Compound & Space group & System & Theory & Surface energy [J/m2] \\
\hline
Fe3MnZr2 & R-3m & (20-25) surface & r²SCAN & 2.4 \\
A15 Ti3Ir & Pm-3n & (221) surface & r²SCAN+rVV10 & 2.5 \\